First-principles data

## Ti5Al11 (space group P4mm), +3.6% uniaxial strain along [110]
EAM (force field) results
ΔE vs. the undeformed cell: 8.423 meV/atom
uniaxial stress (tension positive): 4.039 GPa